| Formula | Space group | Theory | Lowest optical vibration at Γ [cm⁻¹] | Highest vibration at Γ, without the longitudinal shift [cm⁻¹] |
|---|---|---|---|---|
| Li$_{2}$Pt | P6/mmm | DFT-r2SCAN | -62 | 498 |